Calculated properties

WOCl₄-adsorbed hydroxylated α-Al₂O₃ (0001) surface, 15.3 bridging OH groups/nm², adsorbed without dissociation, 0.73/nm² by r2SCAN+rVV10 (remark: not checked against measurements; a bond of the surface opens) => adsorbate binding energy E_b (more negative = stronger binding) -1.09 eV
O₂ on Ru(0001) in the presence of preadsorbed EtCp (1.3 ligands/nm²), periodic surface cell of 1.59 square nanometres by RPBE//rev-vdW-DF2 (remark: the same calculation in rev-vdW-DF2 missed its lab check on clean surfaces; an adsorbed state may be short-lived; only a state on top of the layer, and a chemisorbed one may have been missed) => adsorption energy ΔE_ads (exothermic negative) 0.02 eV
ClF₃ adsorbed on the hydroxylated (101̄0) surface of wurtzite ZnO carrying 3.0 terminal OH, 3.0 bridging OH and 3.0 H₂O per nm², adsorbed without dissociation, 0.75/nm² by rev-vdW-DF2//r2SCAN+rVV10 (remark: not checked against measurements; partly dissociated, with a bond stretched by over 18%; at best metastable, as a reacted form is lower in r2SCAN+rVV10; a bond of the surface opens) => adsorbate binding energy E_b (more negative = stronger binding) -1.11 eV
atomic N adsorbed on amorphous Si3N4 with 4.3 NH2 and 4.3 NH per nm², adsorbate surface density 0.86 × 10¹⁸ m⁻² by HSE06-D3//r2SCAN+rVV10 (remark: not checked against measurements; one small patch, and a learned potential made the glass; the surface is metastable, as it has a lower form; a bond of the surface opens) => adsorbate binding energy E_b (more negative = stronger binding) -3.12 eV, E_ad referenced to 0.5 N₂ 1.79 eV
O₂ adsorbed on hydroxylated bixbyite In₂O₃(111) with 3.4 × 10¹⁴ bridging OH per cm², adsorbed without dissociation, 0.56/nm² by HSE06-D3//r2SCAN+rVV10 (remark: not checked against measurements) => adsorbate binding energy E_b (more negative = stronger binding) -0.15 eV
clean RuAl(110) with adsorbed NH₂, adsorbed without dissociation, 1.00/nm² by rev-vdW-DF2 (remark: the same calculation in r2SCAN+rVV10 missed its lab check) => adsorbate binding energy E_b (more negative = stronger binding) -3.23 eV
TiCl₄/Ta(110), clean surface, adsorbed without dissociation, 0.81/nm² by rev-vdW-DF2 (remark: the same calculation in r2SCAN+rVV10 missed its lab check) => adsorbate binding energy E_b (more negative = stronger binding) -3.93 eV
SiH₃(NiPr₂)/α-cristobalite SiO₂(101), single-silanol density 4.9 nm⁻², adsorbed without dissociation, 0.61/nm² by RPBE-D3//r2SCAN+rVV10 (remark: the same calculation in r2SCAN+rVV10 missed its lab check) => adsorbate binding energy E_b (more negative = stronger binding) -0.72 eV
Mo(111) with adsorbed SiCl₂ by rev-vdW-DF2 (remark: this method missed its lab check; some starts fell apart, so it may be short-lived) => adsorption energy ΔE_ads (exothermic negative) -3.43 eV, formation energy w.r.t. HCl(g) + SiH₄(g) + H₂(g) -3.62 eV
atomic O adsorbed on GaN(0001), with OH on three in four of the top Ga atoms and H2O on the rest, coverage 0.95 per nm² by rev-vdW-DF2//r2SCAN+rVV10 (remark: not checked against measurements; the slab has an unscreened polarization field; the surface is metastable, as it has a lower form; a bond of the surface opens) => adsorbate binding energy E_b (more negative = stronger binding) -2.17 eV, E_ad referenced to 0.5 O₂ 0.91 eV
SiH3(NiPr2) adsorbed on bare Ni(111), coverage 1.20 per nm², intact by r2SCAN+rVV10 (remark: this method missed its lab check; at best metastable, as a reacted form is lower in r2SCAN+rVV10) => adsorbate binding energy E_b (more negative = stronger binding) -0.94 eV
1,4-di-tert-butyl-1,4-diazabutadiene adsorbed on bare Cu(111), adsorbed without dissociation, 0.67/nm² by vdW-DF2 (remark: the same calculation in r2SCAN+rVV10 missed its lab check) => adsorbate binding energy E_b (more negative = stronger binding) 0.33 eV
N₂H₄ on Si(100)-(2×1) where every dimer carries one NH₂ on one atom and one H on the other, the NH₂ always on the same side of the row, adsorbed without dissociation, 0.85/nm² by rev-vdW-DF2//r2SCAN+rVV10 (remark: not checked against measurements) => adsorbate binding energy E_b (more negative = stronger binding) -0.47 eV
HCl adsorbed on Ni/Si-terminated NiSi(111) by optB88-vdW//rev-vdW-DF2 (remark: the same calculation in rev-vdW-DF2 missed its lab check) => adsorption energy ΔE_ads (exothermic negative) -0.31 eV
GaMe3 adsorbed on amorphous HfO2 with 6.7 F per nm², coverage 0.84 per nm², intact by rev-vdW-DF2//r2SCAN+rVV10 (remark: not checked against measurements; one small patch, and a learned potential made the glass; the surface is metastable, as it has a lower form) => adsorbate binding energy E_b (more negative = stronger binding) -0.93 eV
WF6 adsorbed on bare C54-TiSi2(001), coverage 0.64 per nm², intact by rev-vdW-DF2 (remark: not checked against measurements; the thin slab distorts; the surface is metastable, as it has a lower form; at best metastable, as a reacted form is lower in r2SCAN+rVV10) => adsorbate binding energy E_b (more negative = stronger binding) -2.84 eV